{"compound": "SrCr2ReO6", "space_group": "R-3", "method": "r²SCAN+U", "E_form [eV per atom]": -2.3}
{"compound": "Pd5Te4", "space_group": "P21", "method": "r²SCAN+rVV10", "E_form [eV per atom]": -0.4}
{"compound": "Tl4ScOsO4F4", "space_group": "Cmmm", "method": "r²SCAN+rVV10", "E_form [eV per atom]": -2.0}
{"compound": "AlSnTaO6", "space_group": "P321", "method": "r²SCAN+rVV10", "E_form [eV per atom]": -2.8}
{"compound": "ZnB4Sb3", "space_group": "P1", "method": "r²SCAN+rVV10", "E_form [eV per atom]": 0.0}
{"compound": "Na4SrLa3Ta2V6O24", "space_group": "P1", "method": "DFT (r2SCAN)", "E_form [eV per atom]": -3.0}
{"compound": "CaSn2", "space_group": "R-3m", "method": "r²SCAN+rVV10", "E_form [eV per atom]": -0.6}
{"compound": "La2SnO5", "space_group": "Pccn", "method": "r²SCAN+rVV10", "E_form [eV per atom]": -3.1}
{"compound": "BiVO4 (bismuth vanadate)", "space_group": "C2", "method": "DFT (r2SCAN)", "E_form [eV per atom]": -2.0}
{"compound": "MgBeC", "space_group": "P4/nmm", "method": "DFT (r2SCAN)", "E_form [eV per atom]": 0.0}
{"compound": "Ga8Si", "space_group": "Cmce", "method": "DFT (r2SCAN)", "E_form [eV per atom]": 0.1}
{"compound": "CaLa2Fe3Ru3Ge6", "space_group": "I-4m2", "method": "DFT (r2SCAN)", "E_form [eV per atom]": -0.5}
{"compound": "Ca3Ag4Si3", "space_group": "C2/m", "method": "DFT (r2SCAN)", "E_form [eV per atom]": -0.4}
{"compound": "NaBaAlTeO6", "space_group": "F-43m", "method": "DFT (r2SCAN)", "E_form [eV per atom]": -2.2}
{"compound": "Ni2Pt3", "space_group": "P4132", "method": "DFT (r2SCAN)", "E_form [eV per atom]": 0.0}
{"compound": "LiMn4C3", "space_group": "P4/mmm", "method": "DFT (r2SCAN)", "E_form [eV per atom]": 0.2}